Simulation summary

Task: estimate the DFT-r2SCAN result for LaVSb3 [Pbcm].
Answer: formation energy from the elements -0.73 eV atom⁻¹